Simulation summary

PBE predicts that TaLuO4 [P4/nbm, no. 125] has a mass per unit volume of 10.44 g/cm^3, an energy above the lowest-energy combination of other phases of 241 meV/atom and a crystal binding energy relative to isolated atoms of 7.11 eV atom⁻¹. Experiment gives TaLuO4 (phase not stated) a density of 9.75 g/cm³.